Calculated properties

At the LDA level, an In dopant on a Sn site (site 2 of 2) in Sn2SiGe3 (space group P3m1) (25% In doping) shows an electronic DOS in a window of about ±0.4 eV centered on the Fermi energy of 0.166 states/eV per atom. According to r²SCAN+D3(BJ), a neutral Ti antisite on the Hf site in Hf2TiSe6 (space group C2/m) (calculated in a cell of 27 atoms) has an average outward breathing displacement of the defect's nearest neighbours of -0.072 Å and a maximum host-atom displacement Δr_max of 0.074 Å. According to PET-MAD-S 1.6 (machine-learned potential), the (010) surface plane of Na2CdCl4 (space group Pbam) (17.7-Å-thick slab) has a surface formation energy of 0.27 J/m². According to HSE06, the (111) surface plane of diamond cubic silicon (slab thickness 15.8 Å, H-passivated) has an ionization potential of 5.11 eV. According to r²SCAN, a neutral vacant Ge site in Si3GeSn2 (space group P3m1) (relative to the pure elements, supercell of 24 atoms) has an E_f of 2.60 eV. According to GFN1-xTB (tight binding), Si6Sn5Ge (space group Cm) has a mean atomic volume of 26.3 Å³/atom. According to PBEsol, the (010) surface plane of TaW (space group Cmmm) (13.7-Å-thick slab) has an electronic DOS in a window of about ±0.2 eV centered on the Fermi energy of 0.815 states/eV per atom. According to PBEsol, MgCd3S2Se2 (space group Cm) has an electron effective mass of 0.12 m_0. At the PBE level, L12 LaPd3 (space group Pm-3m) (remark: doubtful: it includes the strain energy of another functional's geometry) shows a ΔH_f of -0.73 eV per atom. According to PBEsol, the (001) surface plane of MgSn2O5 (space group Cmcm) (15.3-Å-thick slab) has an average nearest-neighbour interatomic distance of 1.999 Å, an extent of the slab's atomic coordinates along the surface normal of 13.63 Å and a shortest interatomic distance d_min of 1.871 Å. According to PBE, the (100) surface plane of polar orthorhombic zirconia (5.3-Å-thick slab) (remark: doubtful: the cells may differ in a second way, such as a distortion that only some of them made, so their differences needn't come from the stated change) has an ionization potential of 7.27 eV. According to optB88-vdW, an ultrathin sheet of PbSi3C3Sn (space group R3m) (2-layer) (remark: doubtful) has a work function φ of 4.69 eV. According to LDA, a neutral Fe vacancy in grattarolaite (Fe3PO7) (space group R3m) (33-atom cell, from the pure elements) (remark: not the ground state; doubtful: it includes the strain energy of another functional's geometry) has an E_f of 4.99 eV. At the r²SCAN level, a neutral Hg antisite on the Se site (site 2 of 2) in Hg6SSe2Te3 (space group P3m1) (relative to the pure elements, supercell of 36 atoms) shows an E_f of 1.70 eV. At the PBE+D3(BJ) level, an ultrathin sheet of CdI2-type platinum dioxide (1 monolayer) shows a calculated smallest valence-to-conduction band gap at the same k-point of 2.138 eV. At the HSE06@PBE level, a neutral vacant O site in calcite-type gallium borate (space group R-3c) (calculated in a cell of 40 atoms) shows a calculated widest band gap in the vicinity of the Fermi level of 4.049 eV and a calculated energy gap between occupied and unoccupied states of 4.049 eV.